Calculated properties

Within PBE, monoclinic K2LiVO4 in C2, No. 5 is found to have a net spin moment of 0.00 μ_B/atom. orthorhombic YHO (yttrium hydride oxide) in Pnma, No. 62 was studied in r²SCAN, where its net spin moment equals 0.00 μ_B/atom. Within r²SCAN+rVV10, tetragonal BaCaBe4N4 in P4/nbm, No. 125 is found to have a net spin moment of 0.00 μ_B/atom. tetragonal MgAu2O4 in I4_1/amd, No. 141 was studied in r²SCAN, where its net spin moment equals 0.00 μ_B/atom.